formula, symmetry, case, functional, remark, substitution energy [eV]
CuInCrS₄, Imma, "Fe_Cu defect, 1 in 4", PBEsol, -, -0.1
palmierite-type barium orthovanadate, -, "Y_V defect, 1 in 4", PBEsol, -, 3.9
Nb₂PtSi₂, C2/m, "Co_Pt defect, 1 in 6", SevenNet-0 (machine-learned potential), -, 0.0
Ni₃V₂O₈ (nickel orthovanadate), Cmce, "Li_V defect, 1 in 4", HSE06, doubtful: it includes the strain energy of another functional's geometry, 9.6
LaRh2Si2N, I4/mmm, "F substituting for N, 1 in 5", PBEsol, -, -0.9
Cu₃NbS₂Te₂, Cmm2, "O_S defect, 1 in 8", r2SCAN+rVV10, -, -0.6
SiBi₃S₆, Cmc2₁, "Sb_Si defect, 1 in 4", rVV10, doubtful: it includes the strain energy of another functional's geometry, 0.9
TaWMo₃N₅, P3m1, "Hf_W defect, 1 in 4", PET-OMat-S (machine-learned potential), -, -3.2
Ti₄Zr₂C₅, C2/m, "Na_Zr defect, 1 in 6", r2SCAN, -, 3.8
Cu₂HgI₄ (copper(I) tetraiodomercurate(II)), P4̄2m, "S_I defect, 1 in 16", r2SCAN, -, 0.6
AgIn₂SbTe₂, Cm, "Zn_In defect, 1 in 12", HSE06, doubtful: it includes the strain energy of another functional's geometry, 0.2
ordered In₀.₄Ga₀.₆P₀.₈Sb₀.₂, Cm, "Si_P defect (site 4 of 4), 1 in 12", r2SCAN+SOC, -, 1.2
Cu6Zn5Ge, P2/m, "Ni substituting for Cu (next to 4 Cu, 2 Ge and 6 Zn), 1 in 12", BEEF-vdW, -, -0.4
ordered Mg₀.₇₅Hg₀.₂₅Se, Pmn2₁, "Cd_Hg defect, 1 in 4", PBEsol, -, -0.8
LuMn4Al8, C2/m, "Ni substituting for Al (14-fold site), 1 in 16", HSE06, -, 0.8
Ga3Al5P5As3, Cm, "Cd substituting for Ga (site 3 of 3), 1 in 6", PBEsol, -, 1.4
fergusonite TaLuO4, "C2/c, monoclinic", "Sb dopant on a Lu site, 1-in-4 replacement", PBEsol, -, 6.7
ordered Sn₀.₁Ge₀.₉, I4̄m2, "Si_Sn defect, 1 in 5", LDA, -, -0.2
MgNi4Zn, F-43m, "Ga substituting for Zn, 1 in 4", SG4, -, -0.4
In₆P₂As₃Sb, P3m1, "N_P defect (site 1 of 2), 1 in 6", r2SCAN-L, doubtful: it includes the strain energy of another functional's geometry, 1.5
TiNbAlC, P3̄m1, "Ta_Ti defect, 1 in 8", SevenNet-l3i5 (machine-learned potential), -, 0.2
LaNi6Si4, P-6m2, "Bi substituting for Si (9-fold site), 1 in 12", r2SCAN, -, 2.7
Ba₂MgB₂O₆, R3̄m, "Cl_O defect, 1 in 24", LDA, doubtful: it includes the strain energy of another functional's geometry, 5.6
Ca₂MgRh₄As₃, P4̄m2, "Si_As defect (4-fold site), 1 in 12", PBEsol, -, -0.2